At the r²SCAN+rVV10 level, one Cs atom on free-standing pristine monolayer InSe (where it lands, in a periodic sheet of 64 atoms) (remark: the spin state depends on the k-mesh) shows a highest occupied eigenvalue aligned to the electrostatic vacuum potential on the atom's side of -3.09 eV and a LUMO level, with the atom-side vacuum level as zero of -3.03 eV.